Calculated properties

According to LAK, SnGe2SeTe2 (space group Immm) (remark: doubtful: it includes the strain energy of another functional's geometry) has an E_f of 0.0 eV/atom.
At the r2SCAN level, Bi2NiO6Ru (space group P4/mmm, no. 123) shows an E_f of -1.0 eV/atom.
According to r²SCAN-L, Ce2CoIr3B4C2 (space group C222) (remark: doubtful: it includes the strain energy of another functional's geometry) has an E_f of -0.6 eV/atom.
At the PET-OMat-S (machine-learned potential) level, Pb3STe3Zn (space group R3m, no. 160) shows an E_f of -0.3 eV/atom.